First-principles data

| Crystal | Space group | System | expt. | Method | Theoretical maximum bandgap in the neighbourhood of the Fermi energy [eV] | Theoretical ε(lowest unoccupied) − ε(highest occupied) [eV] |
|---|---|---|---|---|---|---|
| Sc$_2$S$_3$ | R-3c | In-for-Sc substitution, 1/16 substitution | undoped Sc2S3 (Fddd): band gap = 2.78 eV | HSE06 | 2.390 | 2.390 |